First-principles data

gold lead sulfide (Au2PbS3) (space group Cc, No. 9) | DFT-PBEsol (remark: doubtful: it includes the strain energy of another functional's geometry) | heat of formation: 0.04 eV atom⁻¹
tungsten molybdenum nitride (W2MoN3) (space group P-6m2, No. 187) | WC | heat of formation: -0.57 eV atom⁻¹
Hf-Zr-Al compound HfZr2Al (space group Fm-3m, No. 225) | DFT-PBE | heat of formation: -0.10 eV atom⁻¹
Ruddlesden-Popper Ba2O4Sn | DFT-PBE | heat of formation: -2.32 eV atom⁻¹